Computed values

LiAg2NbSe4 (space group P-42m) was studied in AM05, where its volume per atom equals 29 A^3/atom.
Within PET-OMAD-S (machine-learned potential), Sc₃Pd₂Ga₄ (space group P6̄) is found to have a G_H of 41.99 GPa, a Young's modulus E in the Hill approximation of 110.5 GPa, an elastic constant C11 of 170.0 GPa, an elastic constant C12 of 56.39 GPa, an elastic constant C13 of 91.52 GPa and an elastic constant C33 of 100.8 GPa.